Relaxed structures from a DFT study of one Ta atom on free-standing pristine monolayer h-BN, at 2% biaxial tension

They can include metastable forms and reference structures, such as a clean host or a free molecule. Learned potentials proposed many of the starting structures, and made any amorphous part.

A slab (B36N36Ta, net moment 1 μB), relaxed in r2SCAN+rVV10:
73
Lattice="15.2964 0 0 -7.6482 13.247 0 0 0 14" pbc="T T F"
B -5.091 10.294 6.048
B -2.547 10.301 6.047
B 2.544 10.301 6.047
B 5.089 10.294 6.048
N -5.08 11.761 6.013
N -2.544 11.773 6.043
N -0.001 11.775 6.05
N 2.541 11.773 6.043
N 5.077 11.761 6.014
B -6.34 12.503 6.022
B -3.813 12.507 6.035
B -1.272 12.511 6.05
B 3.81 12.507 6.036
B 6.337 12.503 6.022
N 1.287 0.719 6.074
N 3.83 0.734 6.054
N 6.375 0.736 6.055
N 8.919 0.736 6.056
N 11.464 0.734 6.055
N 14.007 0.719 6.074
B 2.565 1.476 6.083
B 5.103 1.473 6.061
B 7.647 1.472 6.06
B 10.191 1.473 6.062
B 12.729 1.476 6.084
N 2.548 2.943 6.096
N 5.098 2.943 6.072
N 7.647 2.943 6.067
N 10.195 2.943 6.073
N 12.746 2.943 6.097
N -0.001 2.987 6.109
B -1.269 3.693 6.089
B 1.267 3.693 6.088
B 3.822 3.679 6.081
B 6.372 3.679 6.072
B 8.921 3.679 6.072
B 11.472 3.679 6.082
N -1.278 5.164 6.066
N 1.276 5.164 6.065
N 3.823 5.151 6.074
N 6.372 5.15 6.075
N 8.921 5.15 6.075
N 11.471 5.151 6.074
B -2.551 5.891 6.068
B -0.001 5.894 6.064
B 2.548 5.891 6.067
B 5.097 5.885 6.073
B 7.647 5.884 6.077
B 10.197 5.885 6.074
N -2.551 7.361 6.062
N -0.001 7.365 6.058
N 2.548 7.361 6.061
N 5.097 7.357 6.069
N 7.647 7.357 6.079
N 10.197 7.357 6.07
B -3.824 8.092 6.063
B -1.275 8.096 6.057
B 1.273 8.096 6.057
B 3.821 8.092 6.062
B 6.371 8.089 6.075
B 8.922 8.089 6.075
N -3.822 9.563 6.052
N -1.275 9.568 6.051
N 1.272 9.568 6.051
N 3.819 9.563 6.052
N 6.371 9.564 6.075
N 8.922 9.564 6.075
B -0.001 10.303 6.05
B 7.647 10.284 6.096
N 7.647 11.776 6.092
B 1.27 12.511 6.05
B -0.001 1.517 6.306
Ta -0.001 0.049 7.987

A slab (B36N36Ta, net moment 3 μB), relaxed in r2SCAN+rVV10:
73
Lattice="15.2964 0 0 -7.6482 13.247 0 0 0 14" pbc="T T F"
N 1.281 0.708 5.87
N 3.826 0.714 5.862
N 6.373 0.715 5.864
N 8.92 0.715 5.864
N 11.467 0.714 5.862
N 14.012 0.708 5.869
B -0.002 1.429 5.913
B 2.555 1.448 5.868
B 12.738 1.448 5.867
B 5.1 1.451 5.864
B 7.647 1.452 5.864
B 10.193 1.451 5.864
N -0.001 2.924 5.864
N 2.559 2.921 5.869
N 5.102 2.923 5.866
N 7.647 2.923 5.866
N 10.192 2.923 5.866
N 12.734 2.921 5.869
B -1.296 3.671 5.913
B 1.293 3.671 5.913
B 3.829 3.66 5.869
B 6.374 3.66 5.867
B 8.92 3.66 5.867
B 11.464 3.66 5.869
N -1.279 5.143 5.869
N 1.276 5.143 5.869
N 3.825 5.133 5.871
N 6.373 5.132 5.868
N 8.921 5.132 5.868
N 11.469 5.133 5.871
B -2.554 5.873 5.869
B -0.001 5.876 5.867
B 2.552 5.873 5.869
B 5.098 5.868 5.869
B 7.647 5.868 5.869
B 10.195 5.868 5.869
N -2.552 7.343 5.866
N -0.001 7.344 5.862
N 2.55 7.343 5.866
N 5.098 7.34 5.868
N 7.647 7.339 5.869
N 10.196 7.34 5.869
B -3.827 8.077 5.867
B -1.277 8.078 5.864
B 1.274 8.078 5.864
B 3.824 8.077 5.867
B 6.372 8.075 5.869
B 8.921 8.075 5.869
N -3.825 9.547 5.866
N -1.276 9.548 5.864
N 1.273 9.548 5.864
N 3.822 9.547 5.866
N 6.372 9.546 5.869
N 8.922 9.546 5.869
B -5.1 10.281 5.867
B -2.551 10.283 5.865
B -0.001 10.284 5.864
B 2.548 10.283 5.865
B 5.097 10.281 5.867
B 7.647 10.282 5.87
N -5.098 11.752 5.866
N -2.55 11.754 5.864
N -0.001 11.755 5.864
N 2.547 11.754 5.864
N 5.095 11.752 5.866
N 7.647 11.753 5.871
B -6.372 12.485 5.87
B -3.824 12.489 5.864
B -1.275 12.491 5.864
B 1.273 12.491 5.864
B 3.821 12.488 5.864
B 6.369 12.485 5.87
Ta 0.006 2.93 8.138

A slab (B36N36Ta, net moment 3 μB), relaxed in r2SCAN+rVV10:
73
Lattice="15.2964 0 0 -7.6482 13.247 0 0 0 14" pbc="T T F"
N 1.265 0.741 5.864
N 3.825 0.738 5.868
N 6.367 0.74 5.866
N 8.913 0.741 5.866
N 11.458 0.741 5.866
N 14 0.738 5.869
B -0.03 1.488 5.913
B 2.559 1.488 5.914
B 5.095 1.477 5.869
B 7.64 1.477 5.867
B 10.186 1.477 5.867
B 12.73 1.477 5.869
N 7.639 2.949 5.868
N 10.187 2.949 5.868
N 12.735 2.95 5.871
N -0.013 2.96 5.869
N 2.542 2.96 5.87
N 5.091 2.95 5.871
B -1.288 3.69 5.869
B 1.265 3.693 5.867
B 3.817 3.691 5.869
B 6.364 3.685 5.869
B 8.913 3.685 5.869
B 11.461 3.685 5.87
N -1.286 5.16 5.866
N 1.265 5.161 5.862
N 3.816 5.16 5.866
N 6.364 5.157 5.868
N 8.913 5.157 5.869
N 11.461 5.157 5.869
B -2.561 5.894 5.867
B -0.011 5.896 5.864
B 2.541 5.895 5.864
B 5.09 5.894 5.867
B 7.638 5.892 5.869
B 10.187 5.893 5.869
N -2.559 7.365 5.866
N -0.01 7.366 5.864
N 2.539 7.366 5.864
N 5.088 7.365 5.866
N 7.638 7.364 5.869
N 10.188 7.364 5.869
B -3.834 8.099 5.867
B -1.285 8.1 5.865
B 1.265 8.101 5.864
B 3.814 8.101 5.865
B 6.363 8.099 5.867
B 8.913 8.099 5.87
N -3.832 9.569 5.866
N -1.284 9.572 5.864
N 1.265 9.572 5.864
N 3.813 9.572 5.864
N 6.361 9.569 5.866
N 8.913 9.57 5.871
B -5.106 10.302 5.87
B -2.558 10.306 5.864
B -0.009 10.308 5.864
B 2.539 10.308 5.864
B 5.087 10.306 5.864
B 7.635 10.302 5.869
N -5.101 11.772 5.871
N -2.556 11.778 5.862
N -0.009 11.78 5.864
N 2.538 11.78 5.864
N 5.085 11.778 5.862
N 7.63 11.772 5.869
B -6.384 12.494 5.913
B -3.827 12.512 5.868
B -1.282 12.516 5.864
B 1.264 12.516 5.865
B 3.811 12.516 5.864
B 6.356 12.512 5.867
Ta 1.273 0.746 8.138

A slab (B36N36Ta, net moment 3 μB), relaxed in r2SCAN+rVV10:
73
Lattice="15.2964 0 0 -7.6482 13.247 0 0 0 14" pbc="T T F"
N 11.451 5.178 6.005
B -2.571 5.924 5.999
B 10.181 5.876 6.007
N 7.649 7.312 6.048
N 10.206 7.332 5.976
N -2.539 7.374 5.976
B 8.934 8.034 6.001
B -3.81 8.073 5.97
B -1.254 8.099 6.024
N -3.781 9.527 5.977
N 8.963 9.487 6.002
N -1.238 9.562 6.048
B -5.049 10.224 5.987
B -2.512 10.28 6.03
N -5.014 11.672 6.037
B 8.904 3.662 6.136
B 11.428 3.726 6.148
N 6.358 5.113 6.144
N 8.909 5.129 6.065
N -1.301 5.23 6.07
B 7.635 5.847 6.082
B 0.002 5.914 6.115
N 2.561 7.346 6.13
N 5.097 7.315 6.119
N 0.02 7.374 6.065
B 6.375 8.038 6.084
B 1.299 8.099 6.106
B 3.835 8.068 6.131
N 6.393 9.506 6.107
N 1.311 9.57 6.129
B 7.697 10.181 6.107
B 0.036 10.3 6.112
N -2.503 11.746 6.084
B -3.775 12.463 6.122
B -1.238 12.492 6.14
N 3.84 0.688 6.247
N 6.387 0.712 6.174
N 8.94 0.728 6.229
B 5.102 1.436 6.217
B 7.656 1.453 6.188
N 5.074 2.906 6.242
N 7.633 2.921 6.169
N 10.179 2.947 6.194
B 6.351 3.644 6.182
N 3.805 5.109 6.219
N 1.273 5.163 6.212
B 5.084 5.841 6.158
B 2.55 5.875 6.179
N 3.845 9.541 6.151
B 2.586 10.305 6.182
B 5.119 10.255 6.168
N 0.04 11.767 6.156
B 1.312 12.507 6.226
B 10.206 1.475 6.31
B 3.784 3.629 6.301
N 7.736 11.628 6.268
N 5.132 11.724 6.318
N 2.598 11.782 6.267
B -6.246 12.36 6.285
N 12.683 3.056 6.36
B -1.353 3.823 6.363
B 3.872 12.529 6.411
N 11.486 0.767 6.546
B 2.546 1.381 6.491
N 2.496 2.89 6.459
B 1.246 3.714 6.468
B 6.447 12.274 6.571
N 1.411 0.483 6.723
N -0.098 3.191 6.73
B 12.599 1.696 6.921
B -0.409 2.137 7.6
N 13.657 1.46 7.872
Ta 15.179 0.162 8.03

A slab (B36N36Ta, net moment 5 μB), relaxed in r2SCAN+rVV10:
73
Lattice="15.2964 0 0 -7.6482 13.247 0 0 0 14" pbc="T T F"
Ta -0.41 1.197 5.884
N 1.412 0.613 6.26
B 6.393 12.427 6.344
N 7.693 11.694 6.443
B -6.302 12.405 6.425
N 3.86 0.704 6.636
B 2.591 1.424 6.553
B 8.926 8.066 6.65
N 6.383 9.534 6.619
N 8.945 9.523 6.615
B -5.07 10.25 6.619
B 7.671 10.244 6.567
N -5.044 11.706 6.572
N 5.115 11.752 6.618
B -3.788 12.474 6.619
N 6.392 0.719 6.702
N 8.933 0.728 6.737
B 5.12 1.449 6.687
B 7.659 1.459 6.715
N 2.522 2.909 6.726
N 5.09 2.922 6.697
N 7.64 2.931 6.709
B 3.812 3.654 6.719
B 6.365 3.662 6.701
B 8.907 3.672 6.716
N 3.816 5.127 6.729
N 6.365 5.131 6.696
N 8.912 5.142 6.688
N 11.452 5.173 6.692
B -2.57 5.91 6.703
B 2.554 5.881 6.738
B 5.094 5.866 6.705
B 7.639 5.87 6.682
B 10.18 5.888 6.678
N 2.556 7.348 6.718
N 5.098 7.335 6.691
N 7.647 7.335 6.662
N 10.199 7.347 6.664
N -2.545 7.364 6.683
N 0.01 7.36 6.723
B -3.819 8.081 6.668
B -1.264 8.093 6.699
B 1.289 8.093 6.718
B 3.832 8.082 6.704
B 6.374 8.07 6.659
N -3.798 9.539 6.659
N -1.253 9.557 6.693
N 1.294 9.561 6.714
N 3.836 9.551 6.702
B -2.526 10.282 6.672
B 0.022 10.295 6.709
B 2.571 10.299 6.718
B 5.112 10.285 6.652
N -2.518 11.751 6.666
N 0.025 11.764 6.717
N 2.575 11.772 6.748
B -1.249 12.494 6.696
B 1.299 12.503 6.741
B 10.2 1.468 6.796
N 10.18 2.947 6.76
B 11.426 3.717 6.764
N -1.294 5.194 6.757
N 1.274 5.15 6.789
B -0.001 5.9 6.763
B 3.858 12.511 6.769
N 11.473 0.743 6.918
N 12.689 3.013 6.921
B 1.278 3.694 6.885
B -1.342 3.764 6.922
B 12.66 1.559 7.237
N -0.056 3.043 7.153
N 13.891 1.087 7.821
B -0.305 1.902 8.116

A slab (B36N36Ta, net moment 3 μB), relaxed in r2SCAN+rVV10:
73
Lattice="15.2964 0 0 -7.6482 13.247 0 0 0 14" pbc="T T F"
N 3.899 0.704 5.59
N 6.413 0.72 5.593
N 8.935 0.729 5.638
B 5.15 1.455 5.596
B 7.671 1.464 5.614
N 5.115 2.928 5.61
N 7.656 2.936 5.623
B 3.835 3.66 5.631
B 6.385 3.669 5.614
N 3.838 5.135 5.627
N 6.384 5.139 5.614
N 8.928 5.147 5.621
N 11.47 5.17 5.629
B -2.552 5.907 5.635
B 0.015 5.895 5.644
B 2.572 5.884 5.631
B 5.113 5.872 5.617
B 7.657 5.875 5.612
B 10.2 5.886 5.61
N 5.118 7.345 5.614
N 7.665 7.344 5.603
N 10.217 7.349 5.592
N -2.527 7.363 5.604
N 0.029 7.359 5.617
N 2.577 7.354 5.622
B -3.798 8.078 5.59
B -1.245 8.09 5.606
B 1.307 8.093 5.617
B 3.851 8.09 5.62
B 6.393 8.076 5.607
B 8.945 8.069 5.595
N -3.776 9.535 5.576
N 6.402 9.548 5.604
N 8.962 9.53 5.591
N -1.233 9.555 5.597
N 1.314 9.563 5.615
N 3.858 9.563 5.624
B -5.043 10.246 5.57
B 7.688 10.249 5.607
B -2.503 10.28 5.583
B 0.041 10.294 5.609
B 2.587 10.304 5.629
B 5.131 10.298 5.613
N -5.012 11.699 5.555
N -2.493 11.748 5.578
N 7.708 11.719 5.593
N 0.042 11.763 5.613
N 5.141 11.779 5.62
B -6.261 12.409 5.594
B -3.756 12.474 5.574
B -1.227 12.495 5.594
B 1.309 12.506 5.644
B 6.427 12.465 5.569
N 1.449 0.598 5.702
B 2.636 1.426 5.653
B 10.189 1.471 5.747
N 2.558 2.914 5.666
N 10.188 2.95 5.723
B 1.284 3.689 5.708
B 8.923 3.678 5.652
B 11.448 3.71 5.74
N -1.282 5.191 5.67
N 1.294 5.155 5.653
N 2.588 11.777 5.662
N -0.04 3.048 5.819
B -1.322 3.749 5.816
B 3.853 12.531 5.751
N 11.439 0.742 5.93
N 12.703 3.007 5.942
Ta -0.283 1.19 6.387
B 12.514 1.602 6.471
N 13.253 1.281 7.655
B 14.324 1.167 8.445
